Simulation summary

[EAM (force field)] WPd4 (space group I4/m) (remark: without LO-TO splitting): top optical phonon = 178 cm-1
[MACE-MPA-0 (machine-learned potential)] RbMg4P3 (space group R-3m) (remark: without LO-TO splitting): top optical phonon = 383 cm-1
[HSE] V2PdAg (space group P4/mmm) (remark: without LO-TO splitting): top optical phonon = 242 cm-1
[r2SCAN+rVV10] TlPb2F5 (space group I4/mmm) (remark: without LO-TO splitting): top optical phonon = 374 cm-1
[SevenNet-l3i5+D3(BJ) (machine-learned potential)] magnesium germanium nitride (MgGeN2) (space group Cm) (remark: without LO-TO splitting): top optical phonon = 780 cm-1
[SevenNet-l3i5 (machine-learned potential)] Hf4NbC5 (space group I4/m) (remark: without LO-TO splitting): top optical phonon = 623 cm-1
[HSEsol] CdTaNi2 (space group P4/mmm) (remark: without LO-TO splitting): top optical phonon = 237 cm-1
[PET-OMat-S (machine-learned potential)] V2CoIn (space group Immm) (remark: without LO-TO splitting): top optical phonon = 275 cm-1
[PET-OMAD-S (machine-learned potential)] Al3B5Sb5As3 (space group P3m1) (remark: without LO-TO splitting): top optical phonon = 632 cm-1
[PET-OMAD-S (machine-learned potential)] Cd4HgSeTe4 (space group I4mm) (remark: without LO-TO splitting): top optical phonon = 144 cm-1
[rVV10] CuFeSb (space group P4/nmm) (remark: without LO-TO splitting): top optical phonon = 235 cm-1
[DFT-LDA] C2HgN2Te2 (space group C2/m) (remark: without LO-TO splitting): top optical phonon = 2072 cm-1